Calculated properties

| Crystal | Symmetry | expt. | Method | Remark | Result |
|---|---|---|---|---|---|
| tetragonal LiCa$_{2}$BiO | P4/mmm | - | HSE06 | - | mass density 5.059 g/cc; mean nearest-neighbour distance 2.504 Å; lattice parameter along the a axis 4.797 Å; c-axis lattice parameter 4.452 Å; mean distance d$_{avg}$ of the 12 nearest atoms from the Bi site 3.312 Å |
| Bi4SOSe2Cl4 | Cm | - | r2SCAN+D3(BJ) | - | mass density 6.045 g/cc; mean nearest-neighbour distance 2.616 Å; lattice parameter along the a axis 23.02 Å; lattice constant b 3.945 Å; c-axis lattice parameter 7.531 Å; ∠(a, c) of the conventional cell 108.0 deg |
| trigonal Zr$_{2}$PtAl$_{3}$ | P3m1 | - | r2SCAN | - | mass density 7.009 g/cc; mean nearest-neighbour distance 2.774 Å; lattice parameter along the a axis 2.985 Å; c-axis lattice parameter 14.08 Å; mean distance d$_{avg}$ of the 12 nearest atoms from the Zr site 3.095 Å |
| hexagonal HfZn$_{2}$ | P6/mmm | - | r2SCAN | - | mass density 10.38 g/cc; mean nearest-neighbour distance 2.616 Å; lattice parameter along the a axis 4.268 Å; c-axis lattice parameter 3.137 Å; mean distance d$_{avg}$ of the 3 nearest atoms from the Zn site 2.464 Å |
| Na3CrMo2O6 | C2/m | - | PBEsol | not the ground state | mass density 5.559 g/cc; mean nearest-neighbour distance 2.086 Å; lattice parameter along the a axis 4.995 Å; lattice constant b 8.650 Å; c-axis lattice parameter 5.894 Å; ∠(a, c) of the conventional cell 106.4 deg |
| monoclinic MgWS$_{4}$ | P2/c | - | r2SCAN | - | mass density 4.540 g/cc; mean nearest-neighbour distance 2.324 Å; lattice parameter along the a axis 5.707 Å; lattice constant b 7.175 Å; c-axis lattice parameter 6.009 Å; ∠(a, c) of the conventional cell 90.70 deg |
| monoclinic Sr$_{3}$LaO$_{4}$ | C2/m | - | r2SCAN | - | mass density 5.658 g/cc; mean nearest-neighbour distance 2.547 Å; lattice parameter along the a axis 12.10 Å; lattice constant b 3.638 Å; c-axis lattice parameter 6.314 Å; ∠(a, c) of the conventional cell 100.4 deg |
| monoclinic Pb$_{7}$Sn$_{3}$ | C2/m | - | PBEsol | - | mass density 10.34 g/cc; mean nearest-neighbour distance 3.385 Å; lattice parameter along the a axis 17.41 Å; lattice constant b 4.945 Å; c-axis lattice parameter 6.890 Å; ∠(a, c) of the conventional cell 102.0 deg |
| HfPd2Pt | P4/mmm | - | r2SCAN | - | mass density 15.34 g/cc; mean nearest-neighbour distance 2.807 Å; mean interatomic distance between palladium and its 12 nearest neighbouring atoms 2.821 Å; mean interatomic distance between platinum and its 12 nearest neighbouring atoms 2.821 Å |
| ZrAl2 | P6/mmm | ZrAl2 (P63/mmc): density = 4.561 g/cm³ (X-ray density) | r2SCAN | - | mass density 4.476 g/cc; mean nearest-neighbour distance 2.699 Å; mean interatomic distance between aluminum and its 3 nearest neighbouring atoms 2.545 Å |
| V2CGe | R3m | V2CGe (P63/mmc): density = 6.5 g/cm³ | r2SCAN | - | mass density 6.625 g/cc; mean nearest-neighbour distance 2.172 Å; lattice parameter along the a axis 2.968 Å; c-axis lattice parameter 18.39 Å; d$_{min}$(V–any atom) 2.026 Å |
| CaGa2Si2 | P63/mmc | - | PBEsol | - | mass density 3.848 g/cc; mean nearest-neighbour distance 2.599 Å; lattice parameter along the a axis 4.258 Å; c-axis lattice parameter 12.95 Å; mean distance d$_{avg}$ of the 4 nearest atoms from the Ga site 2.501 Å |
| trigonal ZrRuBr$_{6}$ | P31m | - | r2SCAN+rVV10 | - | mass density 4.858 g/cc; mean nearest-neighbour distance 2.553 Å; lattice parameter along the a axis 6.601 Å; c-axis lattice parameter 6.084 Å; mean distance d$_{avg}$ of the 2 nearest atoms from the Br site 2.591 Å |
| LaNi | R-3m | - | r2SCAN | - | mass density 6.255 g/cc; mean nearest-neighbour distance 2.670 Å; lattice parameter along the a axis 4.074 Å; c-axis lattice parameter 21.90 Å; mean distance d$_{avg}$ of the 3 nearest atoms from the Ni site 2.352 Å |
| monoclinic Sr$_{4}$ZnCdAs$_{4}$ | Cm | - | PBEsol | - | mass density 5.064 g/cc; mean nearest-neighbour distance 2.803 Å; lattice parameter along the a axis 16.51 Å; lattice constant b 4.364 Å; c-axis lattice parameter 7.539 Å; ∠(a, c) of the conventional cell 91.21 deg |
| orthorhombic Hf$_{3}$TaC$_{2}$N$_{2}$ | Cmmm | - | r2SCAN | - | mass density 13.62 g/cc; mean nearest-neighbour distance 2.253 Å; lattice parameter along the a axis 6.433 Å; lattice constant b 9.046 Å; c-axis lattice parameter 3.218 Å; mean distance d$_{avg}$ of the 6 nearest atoms from the Ta site 2.255 Å |